We ran Meep, on r2SCAN+U with the gap of HSE06 on Ni4Nb2O9 (P3c1) and found that its wire grid polarizer contrast ratio at 193 nm is 43.9 dB and its wire-grid transmission for the passed polarisation at 193 nm is 27 %.
When perovskite YGaO3 (Pnma) is calculated with DFT (r2SCAN), the volumetric mass density is 6.25 g cm⁻³, the energy relative to the most stable decomposition products is 31 meV atom⁻¹ and the E_coh is 6.10 eV per atom.
We ran DFT (r2SCAN) on the (111) face of Rb4Zn9Sb14 (P23) and found that its specific surface energy is 0.33 J/m².
We ran DFT (PBEsol) on Hf6Ti3Ta3WAl8 (Cmm2) and found that its atomic volume is 17.4 A^3/atom.
We ran hybrid DFT (HSE06) on LiSr2AlBi2H2 (P-4m2) and found that its highest Γ-point phonon frequency without LO–TO splitting (HSE06) is 819 1/cm, its maximum IR mode intensity calculated with HSE06 is 5930 km/mol per formula unit, its volume-normalized sum of all IR mode intensities calculated with HSE06 is 77.68 km/mol per Å³ and its strongest IR line intensity normalized to the sum of all IR intensities, calculated with HSE06 is 42 %.
We ran DFT (r2SCAN) on NaCu5V2S8 (P-42m) and found that its volumetric mass density is 3.43 g cm⁻³, its energy relative to the most stable decomposition products is 15 meV atom⁻¹ and its E_coh is 4.14 eV per atom.
We ran hybrid DFT (HSE06) on Ti2Po3O10 (P-1) (remark: without LO-TO splitting) and found that its highest Γ-point phonon frequency is 784 1/cm.
We ran DFT (r2SCAN) on the (10-16) face of La4InO3 (P63/mmc) and found that its vacuum work function is 2.67 eV.
We ran DFT (r2SCAN) on RhTe2 (Pnnm) and found that its ratio of the second-largest to the largest principal plasma energy is 0.96, its integrated solar absorptance A_sol of an optically flat surface is 51 %, its plasmonic figure of merit −ε′/ε″ at 1064 nm is 0.42, its spectral reflectance at 1064 nm is 54 % and its reflectance difference between polarizations at 1064 nm is 12 points.
We ran linear response in r2SCAN on NaLaThRuAsO2Te (P4/nmm) and found that its λ_ep is 0.61.
When CuV3O8 (P-1) is calculated with DFT (PBEsol), the volumetric mass density is 3.84 g cm⁻³ and the energy relative to the most stable decomposition products is 20 meV atom⁻¹.
When the (0001) face of In3TaS2 (R3m) is calculated with r2SCAN+rVV10, the specific surface energy is 0.52 J/m².
When NaGdFe2Ti4O12 (P42mc) is calculated with r2SCAN+U, the atomic volume is 10.7 A^3/atom.
When NiAl2 (Fm-3m) is calculated with DFT (r2SCAN), the atomic volume is 15.0 A^3/atom.
We ran r2SCAN+U on the (011) face of KCuO2 (Pmmm) and found that its specific surface energy is 0.39 J/m².
We ran DFT (r2SCAN) on LaMoBO6 (P21) and found that its ΔE_f is -2.83 eV per atom.
When CuGaTeS (Cc) is calculated with DFT (r2SCAN), the bulk modulus K is 67 GPa.
When ReRuOs (Ama2) is calculated with time-dependent r2SCAN, the main EELS peak energy (TDDFT) is 30.2 eV.
We ran Slack's formula on r2SCAN's elastic constants on Ir2Pt3P10 (P21/c) and found that its κ_lat at 300 K from Slack's equation is 17.1 W/m-K.
We ran r2SCAN, quasi-harmonic to first order on Zn3BeSi2O8 (R3) and found that its mean linear thermal expansion coefficient at 300 K from r2SCAN is 1.9 ×10⁻⁶ K⁻¹, its average linear thermal expansion coefficient from 300 to 1000 K calculated with r2SCAN is 3.6 ×10⁻⁶ K⁻¹, its average Grüneisen parameter at 300 K (r2SCAN) is 0.34, its thermal pressure coefficient αK_T at 300 K calculated with r²SCAN is 0.83 MPa/K, its axial thermal expansivity along a at T = 300 K from r²SCAN is 1.1 ×10⁻⁶ K⁻¹ and its linear thermal expansion coefficient along the b axis at 300 K (r2SCAN) is 1.1 ×10⁻⁶ K⁻¹.
We ran r2SCAN+rVV10 on Mo2Se3S (P-6m2) and found that its bulk modulus K is 52 GPa.
We ran r2SCAN+DMFT at 600 K with a fixed double counting on semi-Heusler MnCuSb (double counting: fixed, bands: r2scan, kelvin: 600) and found that its sensitivity of the electrical resistivity to a factor-of-ten decrease in the assumed scattering rate is 1 %, its DMFT power factor in the paramagnetic state at 600 K is 1.4 μW/(cm K²) and its electronic thermal conductivity κ_e in the paramagnetic state at 600 K from DMFT is 5.3 W/m-K.
We ran r2SCAN+rVV10 on the (112) face of Mo2Tc (I4/mmm) and found that its vacuum work function is 3.98 eV.
When Bi2Ge3Se6 (Cm) is calculated with hybrid DFT (HSE06), the theoretical minimum direct energy gap is 0.71 eV.
When NiCuAl4 (P4/mmm) is calculated with DFT (r2SCAN), the bulk modulus K is 113 GPa.
We ran DFT (PBEsol) on Zr3Ti2Ir3 (P63/mcm) and found that its net magnetization is 0.00 μ_B/atom.
When Na2BiTi2TaO3F12 (Cc) is calculated with r2SCANh, of the electrons alone, at long wavelengths, the refractive index n is 1.649 and the optical birefringence is 0.241.
We ran hybrid DFT (HSE06) on Sr5Ti2N6 (C2/c) and found that its theoretical band gap is 2.58 eV.
When Ca3InO2 (P63/mmc) is calculated with r2SCAN, from the optical spectrum, the Drude plasma energy ħω_p is 3.77 eV.
When RbNa3Ta2W2O12 (R-3m) is calculated with DFT (r2SCAN), the volumetric mass density is 7.35 g cm⁻³, the energy relative to the most stable decomposition products is 42 meV atom⁻¹, the E_coh is 6.05 eV per atom and the DOS(E_F) is 0.15 per eV per atom.
When the (12-32) surface of Na6LiSc14As7S14 (R-3) is calculated with r2SCAN+rVV10, the specific surface energy is 0.89 J/m².
We ran DFT (r2SCAN) on Sr2Cd17 (R-3m) and found that its ratio of the second-largest to the largest principal plasma energy is 0.96, its integrated solar absorptance A_sol of an optically flat surface is 23 %, its daylight transmittance at a film thickness of 10 nm is 19 %, its plasmonic figure of merit −ε′/ε″ at 633 nm is 0.98, its spectral reflectance at 633 nm is 77 % and its reflectance difference between polarizations at 633 nm is 1 points.